First-principles data

Compound  Symmetry  System  Functional  Remark  Result
Au1 In1 Pd2  P4/mmm  neutral interstitial C (C_i), 32-atom cell  r2SCAN+SOC  -  density of states within about 0.4 eV of the Fermi level 0.323 states/eV per atom
Pd5 Sc4 Y1  P4/mmm  (1 1 0) surface plane, 9.4 Å film  BEEF-vdW  doubtful  density of states within about 0.2 eV of the Fermi level 0.755 states/eV per atom
KPbBr3  Cmcm  -  r2SCAN+D3(BJ)  -  volume 33.9 Å³/atom
Ga3Al2P5  Imm2  (100) surface, 5.8 Å film  DFT-LDA  -  ionization energy 5.71 eV
Ag1 H1 S1  Aem2  atomically thin sheet, 2 layers  HSE06+D3  -  cleavage energy 0.36 J/m2
Co1 Ge1 V1  Pnma  -  GGA-PBEsol  -  density of states within about 0.4 eV of the Fermi level 0.909 states/eV per atom
Ba2 Se3  I41md  (1 1 0) surface plane, 6.4 Å film  HSE06 hybrid DFT  -  calculated smallest direct gap 2.002 eV
Sc2InGaN4  Pmmm  neutral Li interstitial, 32-atom cell  r2SCAN meta-GGA  -  largest shift of a host atom 0.356 Å
As2 Ga5 In1 P4  Cm  neutral Ga vacancy (VGa) (site 3 of 5), 36-atom cell, from the pure elements  DFT-LDA  doubtful: it includes the strain energy of another functional's geometry  defect formation energy 3.78 eV
C1 Ga1 Hf2  P63/mmc  (11-20) surface plane, 8.1 Å film  r2SCAN meta-GGA  -  surface energy 2.40 J/m2
In4Al3PAs6  R3m  neutral Al-on-As antisite (site 3 of 6), 42-atom cell  r2SCAN meta-GGA  -  mean outward shift of the defect site's first shell of neighbours 0.038 Å; largest shift of a host atom 0.198 Å
beta-silver aluminum oxide  -  (1 0 0) surface plane, 10.7 Å film  HISS+SOC  -  electron affinity 3.83 eV